tetragonal BaSrBi intermetallic (space group I4/mmm) / r²SCAN+rVV10 / mass density: 5.71 g/cm^3 / formation energy with respect to competing phases: -14 meV per atom / E_coh per atom: 3.25 eV atom⁻¹ / D(E_F): 0.21 per eV per atom
tetragonal ScZr2NbAu2 intermetallic (space group P4/mmm) / r²SCAN / volume: 19.8 Å³/atom
trigonal cesium molybdenum chloride (Cs3Mo2Cl9) (space group P-3m1) / r²SCAN+rVV10 / largest local moment: 1.94 μB / magnetic polarization J: 0.00 T / energy of the lowest non-ferromagnetic order relative to the ferromagnetic state: -56 meV per magnetic atom
monoclinic cesium gallium antimonide (Cs6GaSb3) (space group P21/m) / PBE / net magnetic moment μ: 0.00 μ_B/atom
Sr3Co2N4 (space group I4/mmm) / r²SCAN / largest local moment: 0.98 μB / magnetic polarization J: 0.00 T / energy of the lowest non-ferromagnetic order relative to the ferromagnetic state: -20 meV per magnetic atom
orthorhombic potassium barium magnesium arsenide (KBaMg3As3) (space group Pmmn) / HSE06 / theoretical bandgap: 1.15 eV
trigonal calcium tantalum carbide (CaTa2C3) (space group P-3m1) / r²SCAN / volume: 12.5 Å³/atom
K2TlInI4 (space group Fmmm) / r²SCAN / formation energy from the elements: -1.15 eV atom⁻¹
orthorhombic O7 S1 Ti2 (space group Cccm) / HSE06 / formation energy from the elements: -2.45 eV atom⁻¹
tetragonal potassium cadmium aluminum arsenide (KCdAlAs2) (space group I-4m2) / r²SCAN / mass density: 4.20 g/cm^3 / formation energy with respect to competing phases: 92 meV per atom / E_coh per atom: 2.74 eV atom⁻¹
VBr3 (space group Fddd) / a study of an altermagnet's splitting in HSE06 (with r²SCAN+U+rVV10's k-mesh correction) / HSE06 mean altermagnetic band splitting: 0.040 eV
tetragonal Cl2 Co1 O2 Sr2 (space group I4/mmm) / PBE / mass density: 4.40 g/cm^3 / formation energy with respect to competing phases: 90 meV per atom / E_coh per atom: 4.55 eV atom⁻¹ / D(E_F): 0.41 per eV per atom
triclinic barium indium tin sulfide (BaIn2SnS6) (space group P1) / r²SCAN+rVV10 / theoretical bandgap: 2.29 eV
orthorhombic potassium sodium gold telluride (K2NaAuTe2) (space group Ibam) / PBE / mass density: 3.89 g/cm^3 / formation energy with respect to competing phases: 51 meV per atom / E_coh per atom: 2.59 eV atom⁻¹
rhombohedral iron rhodium oxide (FeRh3O6) (space group R3) / r²SCAN+U / mass density: 7.28 g/cm^3 / formation energy with respect to competing phases: 23 meV per atom
Cr4Ge2O9 (space group C2/m) / r²SCAN+U / largest local moment: 2.38 μB / magnetic polarization J: 0.00 T / energy of the lowest non-ferromagnetic order relative to the ferromagnetic state: -54 meV per magnetic atom